crystal & space group & functional & K0 [GPa] \\
\hline
cadmium strontium calcium oxide CdSr₂Ca₂O₅ & #8 & SevenNet-l3i5 (machine-learned potential) & 93 \\
Ni4Co8PdPt3 & P3m1 & DFT (PBEsol) & 238 \\
lead zirconium oxide Pb₂Zr₃O₈ & #12 & r2SCAN meta-GGA & 70 \\
Sc₆AsS₅ & #12 & PET-MAD-S 1.6 (machine-learned potential) & 97 \\
intermetallic BaMgAu₂ & #166 & MACE-MPA-0 (machine-learned potential) & 38 \\
Ba₃La₃As₂PSe₃ & #8 & DFT (PBEsol) & 53 \\
intermetallic Ti₃Ru₂Pt & #123 & DFT (PBEsol) & 224 \\
lanthanum zirconium palladium antimonide LaZrPd₂Sb₂ & #164 & DFT (PBEsol) & 104 \\
Y3MoC3 & Cmcm & PET-MAD-S 1.6 (machine-learned potential) & 101 \\
Ta3NbC2N2 & P-6m2 & PET-OMat-S (machine-learned potential) & 299 \\
intermetallic Pt₃Ag₅ & #123 & DFT (PBEsol) & 162 \\
Ca4Ag2ZnGa & R-3m & DFT (PBEsol) & 42 \\
intermetallic Ti₃Mo₂Co & #123 & DFT (PBEsol) & 184 \\
intermetallic Ti₃Pt₂NiAl₃ & #189 & PET-OMat-S (machine-learned potential) & 146 \\
intermetallic TiPtAu & #107 & DFT (PBEsol) & 202 \\
BeAg2SnTeS3 & P1 & PET-OMat-S (machine-learned potential) & 51 \\
intermetallic Ta₃Nb₃W & #8 & PET-OMAD-S (machine-learned potential) & 174 \\
ZnSbTe₂Cl & #12 & DFT (PBEsol) & 33 \\
cadmium mercury telluride CdHg₂Te₃ & #36 & Stillinger-Weber (force field) & 42 \\
Y3Ni2CuAl3 & P-62m & DFT (PBEsol) & 97 \\
intermetallic TiNi₃Zn₂ & #123 & DFT (PBEsol) & 169 \\
CrFe3Co8 & Cm & MEAM (force field) & 207 \\
Co2PdSi2 & P4/mbm & DFT (PBEsol) & 231 \\
Fe4Pt3Ni & C2/m & DFT (PBEsol) & 228 \\